Calculated properties

| Compound | System | Theory | Result |
|---|---|---|---|
| gaseous GeF2Br2 | name: dibromodifluorogermane | ωB97M-V//ωB97X-D3(BJ) | Br 4p share of the extra electron's orbital in the relaxed anion 49 %; Ge 4s share of the extra electron's orbital in the relaxed anion 30 %; Ge 4p share of the extra electron's orbital in the relaxed anion 10 %; F 2p share of the extra electron's orbital in the relaxed anion 7 %; root-mean-square radius of the extra electron's orbital in the relaxed anion 2.4 Å |
| gaseous SnFBr2 | name: dibromofluorotin | ωB97M-V//ωB97X-D3(BJ) | Br 4p share of the extra electron's orbital in the relaxed anion 42 %; Sn 5s share of the extra electron's orbital in the relaxed anion 29 %; Sn 5p share of the extra electron's orbital in the relaxed anion 20 %; F 2p share of the extra electron's orbital in the relaxed anion 6 %; root-mean-square radius of the extra electron's orbital in the relaxed anion 2.3 Å |
| gaseous Br2 | name: bromine | ωB97M-V//ωB97X-D3(BJ) | Br 4p share of the extra electron's orbital in the relaxed anion 98 %; root-mean-square radius of the extra electron's orbital in the relaxed anion 1.9 Å |
| gaseous SnBr2I | name: dibromoiodotin | ωB97M-V//ωB97X-D3(BJ) | Br 4p share of the extra electron's orbital in the relaxed anion 29 %; Sn 5s share of the extra electron's orbital in the relaxed anion 24 %; I 5p share of the extra electron's orbital in the relaxed anion 24 %; Sn 5p share of the extra electron's orbital in the relaxed anion 21 %; root-mean-square radius of the extra electron's orbital in the relaxed anion 2.5 Å |
| gaseous SF2Br | name: bromodifluorosulfur | ωB97M-V//ωB97X-D3(BJ) | Br 4p share of the extra electron's orbital in the relaxed anion 52 %; S 3p share of the extra electron's orbital in the relaxed anion 40 %; F 2p share of the extra electron's orbital in the relaxed anion 8 %; root-mean-square radius of the extra electron's orbital in the relaxed anion 1.9 Å |
| gaseous SeO2Br | name: bromodioxoselenium | ωB97M-V//ωB97X-D3(BJ) | Br 4p share of the extra electron's orbital in the relaxed anion 45 %; O 2p share of the extra electron's orbital in the relaxed anion 37 %; Se 4p share of the extra electron's orbital in the relaxed anion 8 %; Se 4s share of the extra electron's orbital in the relaxed anion 7 %; root-mean-square radius of the extra electron's orbital in the relaxed anion 2.1 Å |